Calculated properties

compound; space group; case; method; remark; γ_surf [J/m²]; experiment
Hf2ZrCN2; P-3m1; (10-10) surface, 5.6 Å film; DFT (PBE); doubtful: it includes the strain energy of another functional's geometry; 2.9; -
NiHg2CdPb2; R-3m; (11-20) surface, 7.0 Å film; DFT (PBE); doubtful: it includes the strain energy of another functional's geometry; 0.6; -
NaBiS2; R-3m; (11-20) surface, 8.1 Å film; DFT (PBEsol); doubtful: it includes the strain energy of another functional's geometry; 0.4; -
ThOS; P4/nmm; (100) surface, 9.8 Å film; TPSS; doubtful: it includes the strain energy of another functional's geometry; 1.1; -
Mo; Im-3m; (001) surface, 7.8 Å film; PET-MAD-S 1.6 (machine-learned potential); -; 3.4; Mo (bcc, Im-3m): mean surface energy 2.2 J/m²
HfZrTiN3; Imm2; (010) surface, 9.0 Å film; DFT-LDA; doubtful: it includes the strain energy of another functional's geometry; 1.9; -
Ag3Au (0001); P63/mmc; slab thickness = 4.7 Å; DFT-LDA; doubtful: it includes the strain energy of another functional's geometry; 1.2; -
Cu2O; Pn-3m; (111) surface, 7.4 Å film; SevenNet-l3i5+D3(BJ) (machine-learned potential); -; 1.2; -
B20 manganese monogermanide (0 0 1); -; slab thickness = 6.9 Å; RPBE; doubtful: it includes the strain energy of another functional's geometry; 0.9; -
wurtzite aluminum phosphide (10-10); -; slab thickness = 13.5 Å; r2SCAN meta-GGA; doubtful: it includes the strain energy of another functional's geometry; 0.9; -
CoNiB2; Amm2; (010) surface, 4.3 Å film; SevenNet-l3i5 (machine-learned potential); -; 2.6; -
SnGeO4; Cmmm; (010) surface, 13.3 Å film; SevenNet-0 (machine-learned potential); -; 0.9; -
magnesium tin nitride (11-20); P3m1; slab thickness = 3.4 Å; LAK; doubtful: it includes the strain energy of another functional's geometry; 1.3; -
niobium phosphide (1 1 0); I41md; slab thickness = 8.2 Å; MACE-MPA-0 (machine-learned potential); -; 1.8; -
ordered Zr0.5Ti0.5O2 (1 0 0); Pmma; slab thickness = 7.8 Å; r²SCAN+D3(BJ); -; 1.0; -
HfTi2CN2 (1 1 0); I4/mmm; slab thickness = 8.8 Å; DFT (PBEsol); -; 1.4; -
ordered Hf0.5Ti0.5Si (0 1 0); P21/m; slab thickness = 5.6 Å; DFT (PBEsol); doubtful: it includes the strain energy of another functional's geometry; 2.1; -
HfSnO4; Cmmm; (100) surface, 10.2 Å film; DFT (PBEsol); -; 1.1; -
CuIr2 (1 0 1); I4/mcm; slab thickness = 5.3 Å; PET-OMAD-S (machine-learned potential); -; 1.8; -
FeB-type TiSi; Pnma; (001) surface, 19.9 Å film; DFT-LDA; doubtful: it includes the strain energy of another functional's geometry; 2.8; -
ordered Na0.5Li0.5AlSe2 (1 1 0); C2221; slab thickness = 13.2 Å; PBE+D3(BJ); doubtful: it includes the strain energy of another functional's geometry; 0.4; -
HfTiO4; P-421m; (100) surface, 7.1 Å film; DFT (PBE); -; 0.9; -
LiGaGe-type lithium zinc antimonide (10-10); -; slab thickness = 15.5 Å; SCAN; doubtful: it includes the strain energy of another functional's geometry; 0.9; -
AlGa2PSb2 (11-20); P3m1; slab thickness = 4.2 Å; DFT (PBEsol); -; 0.5; -
HfC; P63mc; (11-20) surface, 7.6 Å film; DFT (PBEsol); -; 0.3; HfC (phase not stated): mean surface energy 1.825 J/m² (1773 K, multiphase equilibrium)
CrB-type CaSi; Cmcm; (100) surface, 13.5 Å film; DFT (PBE); doubtful: it includes the strain energy of another functional's geometry; 1.0; -
iridium oxide (1 1 0); P42/mnm; slab thickness = 12.6 Å; MACE-MPA-0 (machine-learned potential); -; 1.3; -
TiRuSi; Pnma; (001) surface, 14.5 Å film; PET-OMAD-S (machine-learned potential); -; 2.4; -
gallium antimonide (1 1 0); -; slab thickness = 10.8 Å; PET-MAD-S 1.6 (machine-learned potential); -; 0.6; -
eta2-CuAl (1 0 0); -; slab thickness = 15.7 Å; MACE-MPA-0 (machine-learned potential); -; 1.4; -
PtPd (1 0 0); P4/nmm; slab thickness = 6.9 Å; PET-OMAD-S (machine-learned potential); -; 2.0; -
Al3Ni2Ru (1 0 0); Cmmm; slab thickness = 8.1 Å; r2SCAN meta-GGA; -; 2.1; -